Computed values

| Compound | Case | Functional | Product-state bond length of the newly formed Si–Si bond [Å] |
|---|---|---|---|
| Si(100)-(2×1) with H-Si-Si-H surface dimers | reaction Si-H* + SiMe3(NC4H8) → Si-SiMe3* + pyrrolidine (ligand exchange on a hydrogen-ended surface), A = 1.18 nm² per surface cell | r²SCAN+rVV10 | 2.38 |